## Ba3CrO5 (P4/mmm)
DFT-r2SCAN results
density: 6.18 g/cm³
energy above competing phases: 75 meV/atom
cohesive energy: 5.36 eV/atom

## Cd3TeSe2 (Fdd2)
r2SCAN+rVV10 results
density: 5.69 g/cm³
energy above competing phases: 8 meV/atom
cohesive energy: 2.63 eV/atom

## Nd3Cu2HfPO28S3Te4 (P1)
r2SCAN+U results
density: 5.26 g/cm³
energy above competing phases: 26 meV/atom

## Pa4SeS (P4/nmm)
r2SCAN+D4 results
density: 12.16 g/cm³
energy above competing phases: 210 meV/atom
states at Fermi level: 1.78 per eV per atom